PrRe2 [P63/mmc, No. 194]; DFT-r2SCAN; permittivity at 633 nm (ε1): -4.6; permittivity at 633 nm (ε2): 29